First-principles data

Fe3Co4Mn3 (P3m1)
functional: DFT-HSE06
computed band gap: 0.00 eV

VHg (P21/m)
functional: vdW-DF-cx
computed band gap: 0.00 eV

C8H12N4 (P-1), -1.2% uniaxial strain along [001]
functional: SCAN0
computed band gap: 5.85 eV

NiAg2CuO4 (P2/m), +1% biaxial strain in the (001) plane
functional: DFT-PBEsol
computed band gap: 0.00 eV